hydroxylated (-111) surface of monoclinic HfO2 (2.3 terminal OH/nm², 2.3 bridging OH/nm², 2.3 H2O/nm²), C atom (in C4F5; bonded to C and F, and to O of the surface) of reacted hexafluorobutadiene (split into F (on Hf) and C4F5 (on O)), surface coverage 0.76 nm⁻²; r²SCAN ΔSCF on r²SCAN+rVV10 geometries (remark: its lab check passed, but had no case like this; other products may be lower); core-level C 1s binding energy (from the vacuum level of the adsorbate-free surface, calibrated to one measured line) 293.19 eV
hydroxylated monoclinic ZrO2 (-111) facet with 4.5 μ-OH groups per nm², C atom (bonded to O and Ru; one of 3 alike) of intact adsorbed tricarbonyl(1,3-cyclohexadiene)ruthenium, surface coverage 0.75 nm⁻²; r²SCAN ΔSCF on r²SCAN+rVV10 geometries (remark: its lab check passed, but had no case like this); core-level C 1s binding energy (from the vacuum level of the adsorbate-free surface, calibrated to one measured line) 292.49 eV
(101) surface of α-cristobalite SiO2 with a single-silanol density of 4.9 nm⁻², C atom (bonded to 2 H, N and C; one of 6 alike) of intact adsorbed Al(NEt2)3, surface coverage 0.61 nm⁻²; HSE06 ΔSCF on r²SCAN+rVV10 geometries (remark: its lab check passed, but had no case like this; at best metastable, as a reacted form is lower); core-level C 1s binding energy (from the vacuum level of the adsorbate-free surface, calibrated to one measured line) 290.79 eV